Ge4SeS3 (P-1), N on S's site, an ordered alloy, on the 2i site with 3 Ge neighbours at a mean 2.44 Å
functional: HSE06
distance between N and its nearest neighbor Ge in the 0 charge state: 1.87 Å
nitrogen displacement from the lattice site in the 0 charge state: 0.45 Å
distance between N and its nearest neighbor Ge in the -1 charge state: 1.92 Å
nitrogen displacement from the lattice site in the -1 charge state: 0.42 Å